Calculated properties

hybrid DFT (HSE06) gives free-standing 2H-MoS₂ monolayer with Pt at the Mo site (remark: such sites, shapes and spins missed their lab check) a shortest Pt–S bond length, charge state 0 of 2.31 Å, a Bader partial charge on the Pt atom, cell charge 0 of 0.23 e, a net spin magnetic moment (q = -1) of 1 Bohr magnetons, a shortest Pt–S bond length, charge state -1 of 2.31 Å, a Bader partial charge on the Pt atom, cell charge -1 of 0.24 e and a net spin magnetic moment (q = -2) of 0.0 Bohr magnetons.